Calculated properties

β-Si3N4(0001) with 6.0 NH2 and 6.0 NH per nm², band of the symmetric N-H stretch of weakly hydrogen-bonded NH2 bonded to Si (5 modes per cell) at the reacting site before the step N-MoF5* + NH3 → N-MoF4(NH2)* + HF (earlier: MoF6 binds at N-H and loses F as HF; one surface proton had also moved), 1.5 nm² cell by r2SCAN+rVV10 (remark: not checked against measurements) -> IR intensity per cell from the dynamic dipole normal to the surface 32 km/mol
hydroxylated (101) face of α-cristobalite SiO2 with 4.9 OH nm⁻² present as single silanols, band of the bend of OH bonded to Hf and Si (mixed with the Si-O stretch of O bonded to Hf and Si; 2 modes per cell) at the reacting site after the step O-HfI3* + NH3 → O-HfI2(NH2)* + HI (earlier: HfI4 binds at O-H and loses I as HI), lateral cell size 1.6 nm² by rev-vdW-DF2 (remark: not checked against measurements; the product may have lower forms) -> IR intensity per cell from the dynamic dipole normal to the surface 540 km/mol
bare Ru(0001), band of the C-H stretch of CH3 bonded to N (the 2nd highest in wavenumber of 5 such; 4 modes per cell) at the reacting site after the step Hf(NMe2)4 → Hf(NMe2)3* + NMe2*, 1.0 nm² cell by r2SCAN+rVV10 (remark: not checked against measurements; the product may have lower forms) -> IR intensity per cell from the dynamic dipole normal to the surface 93 km/mol
amorphous InGaZnO4 slab bearing 6.9 OH per square nanometer of surface, band of the bend of OH bonded to two Zn (mixed with the bend of OH bonded to Ga; bend of OH bonded to Al and Zn; the higher in wavenumber of 2 such; one mode per cell) at the reacting site after the step O-AlCl2* + H2O → O-AlCl(OH)* + HCl (earlier: AlCl3 monomer binds at O-H and loses Cl as HCl), lateral cell size 1.2 nm² by r2SCAN+rVV10 (remark: not checked against measurements; one small patch, and a learned potential made the glass; noisy force constants; the product may have lower forms) -> IR intensity per cell from the dynamic dipole normal to the surface 25 km/mol
bare Ir(111), band of the umbrella of CH3 bonded to Ir (one mode per cell) at the reacting site before the step Me* → CH2* + H* (earlier: Me is adsorbed alone), 1.0 nm² cell by DFT (PBEsol) (remark: not checked against measurements) -> IR intensity per cell from the dynamic dipole normal to the surface 0.8 km/mol
AlN(10-10) passivated with one OH group on every outermost Al and one H atom on every outermost N, band of the antisymmetric deformation of CH3 bonded to N (12 modes per cell) at the reacting site after the step O-H* + Hf(NMe2)4 → O-Hf(NMe2)3* + HNMe2, lateral cell size 0.9 nm² by r2SCAN+rVV10 (remark: not checked against measurements; noisy force constants; the product may have lower forms) -> IR intensity per cell from the dynamic dipole normal to the surface 11 km/mol
otherwise hydrogen-covered silicon (111) face, band of the scissor of SiH2 bonded to Cl and Si (one mode per cell) at the reacting site after the step SiH2Cl2(g) → SiH2Cl* + Cl* (at two neighbouring top atoms (bare Si and bare Si)), lateral cell size 1.2 nm² by DFT (PBEsol) (remark: not checked against measurements; the product may have lower forms; rough, from few k-points) -> IR intensity per cell summed over both in-plane directions 74 km/mol
4H-SiC(0001), with one OH on each top Si atom, band of the rock of CH3 bonded to N (the higher in wavenumber of 2 such; 3 modes per cell) at the reacting site after the step O-H* + Hf(NMe2)4 → O-Hf(NMe2)3* + HNMe2, 1.0 nm² cell by r2SCAN+rVV10 (remark: not checked against measurements; an idealized termination; the product may have lower forms) -> IR intensity per cell from the dynamic dipole normal to the surface 23 km/mol
hydroxylated hexagonal La2O3(0001) at a coverage of 10.0 OH per nm², band of the bend of OH bonded to three La (the highest in wavenumber of 3 such; one mode per cell) at the reacting site after the step O-H* + HfCl4 → O-HfCl3* + HCl, lateral cell size 1.2 nm² by DFT (PBEsol) (remark: not checked against measurements; one of several forms of this termination; the product may have lower forms) -> IR intensity per cell from the dynamic dipole normal to the surface 0.2 km/mol
bare Mo(110), band of the C-C stretch of CH bonded to two C and Co (the lower in wavenumber of 2 such; one mode per cell) at the reacting site after the step CoCp(CO)2 → Co(C5H5)(CO)* + CO*, 1.1 nm² cell by r2SCAN+rVV10 (remark: not checked against measurements; the product may have lower forms) -> IR intensity per cell from the dynamic dipole normal to the surface 1.7 km/mol